Nb4TaTi3Si4 in C2/m
functional: r2SCAN+SOC
remark: doubtful: the cell and its end members may not have kept one structure
alloy formation enthalpy from the I4/mmm parent compounds NbTiSi and NbTaSi: -5.900 meV/atom